Q: What does r²SCAN give for TbCoGe [Pnma] (remark: 4f moments left out)?
A: The magnetization M is 0.00 μB/atom.

Q: What does r²SCAN give for a V2TcOs(331) slab [Fm-3m]?
A: The workfunction is 4.39 eV.